Calculated properties

underdense amorphous InGaZnO4 of density 5.53 g/cm³, 12 O atoms (those within 4 Å of the defect) at an O vacancy (charge 0; the missing O was bonded to 3 In and 1 Ga; nearest metals In at 2.2 Å, Ga at 2.2 Å, In at 2.4 Å, In at 2.8 Å and In at 3.0 Å)
functional: r2SCAN meta-GGA
remark: not checked against measurements; a learned potential made the glass
mean O 1s binding energy shift in the initial-state approximation, relative to the same atoms without the defect: 0.31 eV